Computed values

Compound; Space group; System; Method; Remark; Result
YRhIn; P-62m; (10-10) surface, 19.2 Å film; DFT (r2SCAN); -; calculated electronic band gap 0.00 eV
YbHg2; P6/mmm; (11-20) surface, 9.7 Å film; HSE03; -; work function 3.79 eV
Ba3MoO6; R-3; S substituting for O (site 1 of 2), 1 in 24; DFT (PBEsol); -; substitution energy E_sub 2.52 eV
AlInN2; P4/mmm, tetragonal; -; DFT (LDA); -; average volume per atom 10.6 Å^3/atom
SrCrNiP2; I-4m2; (100) surface, 11.4 Å film; DFT (LDA); -; work function 3.81 eV
YZn4Ga2; Cmmm, orthorhombic; -; DFT (r2SCAN); -; average volume per atom 16.9 Å^3/atom
TaPd9Zn2; P4/mmm; neutral Pd-on-Ta antisite, 48-atom cell, from the pure elements; hybrid DFT (HSE06); doubtful: it includes the strain energy of another functional's geometry; E_f 2.96 eV
Zn6SeTe5; Cm, monoclinic; Al_Zn (site 3 of 6), 1 of 18 replaced; PET-MAD-S 1.6+D3(BJ) (machine-learned potential); -; substitution energy E_sub 0.15 eV
RuCu3Al4; P4/mmm, tetragonal; Si_Al, 1 of 16 replaced; r2SCAN+D3(BJ)-ATM; -; mean density of states in a window of roughly ±0.4 eV centred on EF 0.312 states/eV per atom
Y6Al2O; Fm-3m, cubic; (111) slab, 21.8 Å thick film; DFT (PBEsol); -; work function 3.61 eV
BaPd2Al3; P6/mmm, hexagonal; Cu_Pd, 1 of 12 replaced; DFT (r2SCAN); -; substitution energy E_sub 1.12 eV
KInCl3; R3; Cd substituting for In (site 1 of 2), 1 in 8; hybrid DFT (HSE06); doubtful: it includes the strain energy of another functional's geometry; substitution energy E_sub 1.43 eV
Ag16SiGe; C2/m, monoclinic; -; AM05; doubtful: it includes the strain energy of another functional's geometry; mixing energy relative to Ag8Ge and Ag8Si in the I4/mmm structure 0.451 meV per atom
K5PdO2Br; P4/mmm, tetragonal; Ca_K (10-fold site), 1 of 20 replaced; hybrid DFT (HSE06); doubtful; "net magnetic moment of the simulation cell (spin only) 0.500 μB; maximum spin magnetic moment on a single atom 0.023 μB"
FrBe2BO3F2; R32, rhombohedral; neutral Vac_Fr, relative to the pure elements, supercell of 36 atoms; DFT (r2SCAN); -; E_f 6.62 eV
Ca4MgTe5; R-3m; (11-20) surface, 8.8 Å film; DFT (PBEsol); -; EA 2.90 eV
ZrPtSi; P6_3mc, hexagonal; Ni_Pt, 1 of 12 replaced; DFT (r2SCAN); -; "lattice parameter along the a axis 4.205 Å; unit cell dimension c 6.679 Å; average distance from the dopant site to its 7 nearest neighbors 2.550 Å; ΔV_atom/V_atom -0.881 %"
RbSnCl3; P21/m; (100) surface, 11.0 Å film; HSEsol; -; EA 2.39 eV
Ga2SeTe2; Cc, monoclinic; (010) slab, 14.0 Å thick film; hybrid DFT (HSE06); -; E_vac − E_VBM 5.59 eV
AuAg2; Immm; Cu substituting for Au, 1 in 9; DFT (r2SCAN); -; mean density of states in a window of roughly ±0.4 eV centred on EF 0.269 states/eV per atom
MgPbSe2; C2/m, monoclinic; S_Se (next to 3 Mg and 3 Pb), 1 of 16 replaced; AM05; -; "calculated largest gap near EF 0.852 eV; calculated energy of the lowest unoccupied state relative to the highest occupied state 0.852 eV"
Ni2CoIn2; P-3m1; -; DFT (r2SCAN); -; average volume per atom 15.9 Å^3/atom
Si2GeSn; Ama2, orthorhombic; neutral Vac_Sn, relative to the pure elements, supercell of 32 atoms; vdW-DF3-opt2; doubtful: it includes the strain energy of another functional's geometry; E_f -0.15 eV
SrAgAl2Si; Imm2; (100) surface, 8.4 Å film; hybrid DFT (HSE06); doubtful: it includes the strain energy of another functional's geometry; γ_surf 1.02 J m⁻²
Bi3Se4; R-3m, rhombohedral; -; HSE06+D3(BJ); -; mean density of states in a window of roughly ±0.4 eV centred on EF 0.306 states/eV per atom
In2GaAl3P6; P3m1, trigonal; neutral Vac_P (site 1 of 6), supercell size: 36 atoms; PBEsol+D3(BJ); doubtful; "net magnetic moment of the simulation cell (spin only) 0.053 μB; maximum spin magnetic moment on a single atom 0.004 μB"
Sn5Ge2Si5; Pm, monoclinic; Al_Si (site 4 of 5), doped with 20% aluminum; DFT (r2SCAN); -; mean density of states in a window of roughly ±0.4 eV centred on EF 0.164 states/eV per atom
BaSr2Mn2Si4O14; C2, monoclinic; neutral Vac_Mn (4-fold site), supercell size: 46 atoms; r2SCAN+rVV10; -; "net magnetic moment of the simulation cell (spin only) 9 μB; maximum spin magnetic moment on a single atom 3.373 μB"
ScBi4SbTe9; Cm, monoclinic; Ge_Bi (site 3 of 4), 1 of 12 replaced; TM; doubtful: it includes the strain energy of another functional's geometry; substitution energy E_sub 0.78 eV
MgCdSn2O6; R3, rhombohedral; -; SevenNet-0 (machine-learned potential); -; average volume per atom 12.6 Å^3/atom
SrCuCo2F8; Cmmm, orthorhombic; -; PBEsol+DMFT; -; calculated electronic band gap 5.92 eV
NbRh5; -; (100) film, about 8 Å thick, with hafnium in place of the outermost niobium; DFT (PBEsol); -; "⟨dNN⟩ 2.639 Å; separation of the outermost nuclei along the surface normal 5.870 Å; dNN between a substituted site and the rest of the film 2.694 Å"